Computed values

a sum over the Fermi surface (r2SCAN on LDA's structure, without spin-orbit coupling) run on Ta₃Te₂ (I4/mmm) finished: ρλ along the worst axis = 63.9 10⁻¹⁶ Ω m², current spin polarization P (majority minus minority) = 0.0 %
r2SCAN+D4 run on TaNbSe (P4/nmm) finished: ρλ along the worst axis = 33.6 10⁻¹⁶ Ω m², mean in-plane plasma energy ħω_p = 3.42 eV